Simulation summary

- an isolated pair of neutral N and Ti atoms, lowest electronic state found: scalar-relativistic r2SCAN HOMO level at 0.1 Å separation -2.20 eV, HOMO level at 0.125 Å separation -4.43 eV, HOMO level at 0.15 Å separation -4.56 eV, HOMO level at 0.2 Å separation -4.71 eV, HOMO level at 0.25 Å separation -4.75 eV, HOMO level at 0.3 Å separation -4.40 eV
- Ti–Sb pair (neutral atoms, isolated), lowest electronic state found: scalar-relativistic r2SCAN HOMO level at 0.25 Å separation -3.90 eV, HOMO level at 0.3 Å separation -4.92 eV, HOMO level at 0.35 Å separation -5.43 eV, HOMO level at 0.4 Å separation -5.10 eV, HOMO level at 0.45 Å separation -4.91 eV, HOMO level at 0.5 Å separation -4.72 eV
- S–Bi pair (neutral atoms, isolated), lowest electronic state found: scalar-relativistic r2SCAN HOMO level at 2.2 Å separation -4.49 eV
- an isolated pair of neutral Te atoms, lowest electronic state found: scalar-relativistic r2SCAN HOMO level at 0.8 Å separation -2.92 eV, HOMO level at 0.9 Å separation -2.65 eV, HOMO level at 1 Å separation -2.99 eV, HOMO level at 1.1 Å separation -3.28 eV, HOMO level at 1.2 Å separation -3.52 eV, HOMO level at 1.3 Å separation -3.72 eV
- H–Ru pair (neutral atoms, isolated), lowest electronic state found: scalar-relativistic r2SCAN HOMO level at 0.05 Å separation -4.78 eV, HOMO level at 0.07 Å separation -4.74 eV, HOMO level at 0.1 Å separation -4.73 eV, HOMO level at 0.125 Å separation -4.75 eV, HOMO level at 0.15 Å separation -4.78 eV, HOMO level at 0.2 Å separation -4.81 eV
- Br–Cd pair (neutral atoms, isolated), lowest electronic state found: scalar-relativistic r2SCAN HOMO level at 0.3 Å separation -2.10 eV, HOMO level at 0.35 Å separation -2.33 eV, HOMO level at 0.4 Å separation -1.11 eV, HOMO level at 0.45 Å separation -2.95 eV, HOMO level at 0.5 Å separation -3.10 eV, HOMO level at 0.6 Å separation -2.98 eV
- F–Ga pair (neutral atoms, isolated), lowest electronic state found: scalar-relativistic r2SCAN HOMO level at 1 Å separation -4.35 eV, HOMO level at 1.1 Å separation -5.03 eV, HOMO level at 1.2 Å separation -5.51 eV, HOMO level at 1.3 Å separation -5.89 eV, HOMO level at 1.4 Å separation -6.21 eV, HOMO level at 1.5 Å separation -6.50 eV
- Na–Sn pair (neutral atoms, isolated), lowest electronic state found: scalar-relativistic r2SCAN HOMO level at 0.6 Å separation -4.92 eV, HOMO level at 0.7 Å separation -5.09 eV, HOMO level at 0.8 Å separation -5.56 eV, HOMO level at 0.9 Å separation -4.83 eV, HOMO level at 1 Å separation -4.24 eV, HOMO level at 1.1 Å separation -4.19 eV
- an isolated pair of neutral Ne and Cs atoms, lowest electronic state found: scalar-relativistic r2SCAN HOMO level at 0.2 Å separation -2.90 eV, HOMO level at 0.25 Å separation -3.54 eV, HOMO level at 0.3 Å separation -3.61 eV, HOMO level at 0.4 Å separation -1.87 eV, HOMO level at 0.45 Å separation -2.04 eV, HOMO level at 0.5 Å separation -2.98 eV
- Ga–Au pair (neutral atoms, isolated), lowest electronic state found: scalar-relativistic r2SCAN HOMO level at 0.35 Å separation -3.82 eV, HOMO level at 0.4 Å separation -3.89 eV, HOMO level at 0.45 Å separation -4.57 eV, HOMO level at 0.5 Å separation -4.16 eV, HOMO level at 0.6 Å separation -4.12 eV, HOMO level at 0.7 Å separation -4.54 eV
- an isolated pair of neutral Cl and Tc atoms, lowest electronic state found: scalar-relativistic r2SCAN HOMO level at 2 Å separation -4.07 eV
- Al–Tl pair (neutral atoms, isolated), lowest electronic state found: scalar-relativistic r2SCAN HOMO level at 0.25 Å separation -4.58 eV, HOMO level at 0.3 Å separation -3.78 eV, HOMO level at 0.35 Å separation -6.70 eV, HOMO level at 0.4 Å separation -7.17 eV, HOMO level at 0.45 Å separation -7.82 eV, HOMO level at 0.5 Å separation -7.23 eV
- an isolated pair of neutral He and Mn atoms, lowest electronic state found: scalar-relativistic r2SCAN HOMO level at 0.6 Å separation -5.28 eV, HOMO level at 0.7 Å separation -5.01 eV, HOMO level at 0.8 Å separation -4.62 eV, HOMO level at 0.9 Å separation -4.37 eV, HOMO level at 1 Å separation -4.13 eV, HOMO level at 1.1 Å separation -3.84 eV
- an isolated pair of neutral K and Cd atoms, lowest electronic state found: scalar-relativistic r2SCAN HOMO level at 3.25 Å separation -2.54 eV, HOMO level at 3.5 Å separation -2.57 eV
- Ca–I pair (neutral atoms, isolated), lowest electronic state found: scalar-relativistic r2SCAN HOMO level at 2 Å separation -3.24 eV, HOMO level at 2.2 Å separation -3.40 eV, HOMO level at 2.4 Å separation -3.57 eV
- Ni–Pb pair (neutral atoms, isolated), lowest electronic state found: scalar-relativistic r2SCAN HOMO level at 0.35 Å separation -3.12 eV, HOMO level at 0.4 Å separation -4.18 eV, HOMO level at 0.45 Å separation -4.30 eV, HOMO level at 0.5 Å separation -4.06 eV, HOMO level at 0.6 Å separation -4.49 eV, HOMO level at 0.7 Å separation -5.39 eV